DFT results

crystal	system	method	remark	result
oxidative addition Pt(CH3)2(CO)2(g) + CH3CH2I(g) → Pt(C2H5)(CH3)2I(CO)2(g)	-	ωB97X-D3(BJ)	-	C···I distance for the cleaved bond in the product 3.47 Å; C–I Mayer bond order in the product (broken bond) 0.02; length of the new platinum–carbon bond in the reaction product 2.08 Å; BO_Mayer(Pt–C) of the new bond in the product 0.85; length of the new platinum–iodine bond in the reaction product 2.70 Å; BO_Mayer(Pt–I) of the new bond in the product 0.67
monoclinic Hf0.5Zr0.5O2, space group P21/c, with Ca on 3.12% and Ta on 6.25% of cation sites	zero external stress, random alloy modelled by one Zr15Hf14Ta2CaO64 SQS	DFT-HSE06	not checked against measurements	shortest pseudocubic lattice parameter 5.136 Å; second-longest pseudocubic lattice parameter 5.186 Å; longest pseudocubic lattice constant 5.311 Å